First-principles data

| crystal | space group | system | theory | remark | result |
|---|---|---|---|---|---|
| OH-terminated α-cristobalite SiO2(101), 4.9 single SiOH/nm² | - | reaction O-Ru(EtCp)* + H2O + H2O → O-Ru(OH)* + EtCpH + H2O (co-reactant's ligand exchange; following O-H* + Ru(EtCp)(dmpd) → O-Ru(EtCp)* + Hdmpd; the grafted Ru is bonded to one O and one OH of the surface; dmpd = 2,4-dimethylpentadienyl), 1.63 nm² cell | ωB97M-V//r2SCAN+rVV10 | not checked against measurements; other bonds change too | net reaction energy including product desorption, from separated reactants to separated products 2.48 eV |
| rutile TiO2 with 1 Al for Ti and 1 Ta for Ti in 8 formula units | - | lowest arrangement found, (101) film clamped to the lattice of MoO2, space group P1, the ideal rutile cell's axes | r2SCAN+rVV10 | not checked against measurements; for one orientation of the dopants; undoped rutile TiO2 comes out much too soft; includes local shifts around the defects | mean Ti polar displacement ⟨u_a⟩ 0.036 Å; polar displacement parallel to b averaged over titanium sites 0.004 Å; average polar shift of Ti in the c direction 0.017 Å |
| IGZO (InGaZnO4) | P2/m, #10 | W atom occupying a Ga lattice site, with its cations ordered, in its lowest form at each charge | DFT-HSE06 | the supercell may bias an open shell's anisotropy; not checked against measurements | hydrostatic strain-induced shift in formation energy for charge state q = +1 at ΔV/V = -1.5%, with E_F at the valence band maximum 143 meV; change in defect formation energy at -2% biaxial strain in the (001) plane for charge state +1, with the Fermi level at the VBM -62 meV; formation energy change ΔE_form at the VBM for defect charge +1 (uniaxial stress ∥ [100], -1% strain) -10 meV; formation energy change ΔE_form at the VBM for defect charge +1 (uniaxial stress ∥ [100], +1% strain) 9 meV |
| gaseous Ni(C6H14NO)2 (C6H14NO has SMILES CN(C)C(C)(C)C[O-]) | - | from the crystal with space group Pbca, 4 formula units per primitive cell | r2SCAN on an unrelaxed geometry taken from a crystal | - | energy of the S = 1 state relative to the S = 0 state 47 kJ/mol |
| a-In–Ga–Zn–O with cation ratio In:Ga:Zn = 1:3:2 | - | Ga atom (neighbours O at 1.83, 1.93, 1.95 and 2.01 Å; H at 1.81 Å; nearest metal Zn at 2.89 Å; 1.81 Å from the defect) at an O vacancy holding two H (charge +2; as one H on metal and a hydroxyl; the missing O was bonded to 2 In and 1 Ga; nearest metals Ga at 1.9 Å, In at 2.1 Å, In at 2.2 Å, Ga at 3.2 Å and Ga at 3.2 Å) | HSE06 on r2SCAN geometries | such values missed their lab check; a learned potential made the glass | ⁷¹Ga QCC (C_Q) 7.9 MHz; electric field gradient asymmetry parameter 0.69 |
| Al(acac) adsorbed on Ru(10-11) | - | acac: acetylacetonate | rev-vdW-DF2 | - | net Bader charge of the adsorbate 0.09 e; adsorbate-induced work function change, one adsorbate per 0.93 nm² -1.07 eV; highest harmonic vibrational frequency of the adsorbate 3062 1/cm |
| amorphous HfO2 with 6.7 OH/nm² | - | reaction O-[C3H9Si]* + MoO2Cl2 → O-MoOCl2(O[C3H9Si])* at a full inhibitor layer of (dimethylamino)trimethylsilane (bound by SiMe3(NMe2) + H* → SiC3H9* + C2H7N; 2.5 per nm²), less one molecule per cell,, 1.19 nm² cell | r2SCAN+rVV10 | not checked against measurements; one patch of a glass that a learned potential made | ΔE‡ relative to the separated reactants 0.53 eV; activation energy E_a referenced to the adsorbed state 2.14 eV; reaction energy with the products still adsorbed, referenced to the separated reactants -1.46 eV |
| breakup of surface-bound CH2C into adsorbed CH2 and a C adatom on the aluminum-terminated (110) face of gamma-phase TiAl | - | - | rev-vdW-DF2 | not checked against measurements | energy change of the surface reaction, each species adsorbed on its own -0.28 eV |
| gas-phase abstraction reaction of SiH3N(CH3)2 with CH3 to give SiH3N(CH2)(CH3) and CH4 | - | - | ωB97M-V//ωB97X-D3(BJ) | - | heat of reaction ΔH at 298 K -57.5 kJ mol⁻¹; ΔG of reaction at 100 °C and 1 bar -58.4 kJ mol⁻¹; ΔG of reaction at 200 °C and 1 bar -58.6 kJ mol⁻¹; ΔG of reaction at 300 °C and 1 bar -58.8 kJ mol⁻¹; ΔG of reaction at 400 °C and 1 bar -58.9 kJ mol⁻¹ |
| solution-phase exchange [VO2(OH)2]⁻ + C2H5NO2 ⇄ [VO2(C2H4NO2)(OH)]⁻ + H2O (solvent: water) | - | ligand, in any protonation state: glycinate | ωB97M-V/SMD//B3LYP-D4 with 12 explicit outer waters | not checked against measurements, and ωB97M-V/SMD's mean absolute error on binding constants is 1.8 log units | log K at 25 °C -1.8; standard Gibbs free energy of reaction at 25 °C 10.3 kJ mol⁻¹ |
| surface reaction Ir(CH2CHCH2)(CH2CHCH)_ads → Ir(CH2CHCH2)_ads + CH2CHCH_ads at the Al/Ir-terminated (110) surface of IrAl | - | - | RPBE//rev-vdW-DF2 | this method puts whole depositions too far uphill | energy change of the surface reaction, each species adsorbed on its own 0.68 eV |
| gallium(III) nitride (GaN) | - | Li atom occupying a Ga lattice site, charge +1, spin 3/2, about Cs symmetry, nucleus: Ga with 4 N at 1.92 to 1.96 Å, 3.84 Å from the atom with the most spin, mean of 3 alike | DD-PBE0 on HSE06 geometries | a lower, rearranged state exists; the ground state is unsure; the isotropic part lacks core polarization | Fermi contact term for ⁶⁹Ga -15.4 MHz; ⁶⁹Ga anisotropic hyperfine parameter b (A∥ = a + 2b) 0.73 MHz |
| bare TiN(100) | - | reaction CoCp(CO)2 → Co(CO)2* + C5H5* (CoCp(CO)2 = dicarbonyl(cyclopentadienyl)cobalt), 1.16 nm² cell | rev-vdW-DF2//r2SCAN+rVV10 | not checked against measurements | reaction energy with the products still adsorbed, referenced to the separated reactants -0.72 eV |
| gaseous VCp | - | name: (cyclopentadienyl)vanadium | ωB97M-V//ωB97X-D3(BJ) | - | E(cation//cation) − E(cation//neutral) -0.07 eV |
| surface reaction NO(ads) → N(ads) + O(ads) on Mo(110) | - | - | r2SCAN+rVV10//rev-vdW-DF2 | not checked against measurements | energy change of the surface reaction, each species adsorbed on its own -3.37 eV |
| iPrOH adsorbed on bare β-Mo2N(001) | - | coverage 0.69 per nm², intact | rev-vdW-DF2 | the same calculation in r2SCAN+rVV10 missed its lab check; the surface is metastable, as it has a lower form | E_slab+ads − E_slab − E_ads,free -1.04 eV |
| hydroxylated α-Al2O3(0001), with 15.3 bridging OH per nm² | - | reaction O-H* + Zr(NMe2)4 → O-Zr(NMe2)3* + HNMe2 (first ligand exchange), 1.37 nm² cell | r2SCAN+rVV10 | not checked against measurements | precursor-state adsorption energy before reaction (negative = bound) -1.37 eV; net reaction energy including product desorption, from separated reactants to separated products -2.11 eV; product-complex energy relative to the separated reactants (products adsorbed, not yet desorbed) -2.00 eV |
| gas-phase dissociative electron attachment e⁻ + n-Si4H10 → SiH3SiH2SiH2SiH2 + H⁻ | - | parent molecule: tetrasilane | B2GP-PLYP-D3(BJ)//ωB97X-D3(BJ) | not checked against measurements | thermochemical threshold E_th(0 K) 3.15 eV |
| GaN (wurtzite), Si content 6.25% of cation sites, compensating cation vacancies 2.08% of cation sites | - | stress-free, one quasi-random Ga44Si3N48 cell | r2SCAN+rVV10 | not checked against measurements | longitudinal wave velocity along the c axis at constant electric displacement 8.23 km/s |
| gas-phase reaction Zr(OMe)3(OtBu) → Zr(OH)(OMe)3 + Me2C=CH2 | - | - | ωB97M-V//PBE0-D3(BJ) | not checked against measurements | enthalpy of activation at 298 K (one step) 254.3 kJ mol⁻¹; Δ‡G (one step, 298 K, 1 bar) 253 kJ mol⁻¹; Δ‡G (one step, 500 K, 1 bar) 252 kJ mol⁻¹; Δ‡G (one step, 700 K, 1 bar) 251 kJ mol⁻¹ |
| MoAl4 | Cm | r2SCAN structure, axes c < a < b | r2SCAN + Boltzmann transport with a constant relaxation time | this method missed its lab check on Hall coefficients for a constant mean free path; the mean Hall coefficient's sign depends on the scattering that is assumed; so anisotropic that a polycrystal's value can lie far from the mean | ordinary R_H at 295 K (low-field limit, directional average, negative if electron-like) -3.22 ×10⁻¹⁰ m³/C |
| a-In–Ga–Zn–O with cation ratio In:Ga:Zn = 2:1:1 | - | O atom (bonded to 3 In and 1 Ga; 3.80 Å from the defect) at an O vacancy holding one H (charge +1; as H on metal; the missing O was bonded to 3 In and 1 Zn; nearest metals In at 1.9 Å, In at 2.2 Å, In at 2.3 Å, Ga at 3.5 Å and Zn at 3.5 Å) | LAK on r2SCAN geometries | such values missed their lab check; a learned potential made the glass; includes a lasting rearrangement of the glass | ¹⁷O NMR quadrupolar coupling parameter C_Q -1.19 MHz |
| gas-phase reaction BiH2(CF3) → BiH2 + CF3 | - | - | CCSD(T)//PBE0-D3(BJ) | not checked against measurements | ΔH_diss(298 K) of the bond 204.2 kJ mol⁻¹ |
| Cu | Fm-3m | free-standing 0.75 nm diameter [100] nanowire, 14 atoms per repeat, 300 K, current along the wire | RPBE on rescaled r2SCAN geometries | not checked against measurements | conductance in the ballistic limit 6.89 G₀; ballistic conductance per unit area 1.13 ×10¹⁵ S/m²; ballistic conductance per unit area relative to bulk 1.08; (σ/τ)/(σ/τ)_bulk at equal constant τ 0.868 |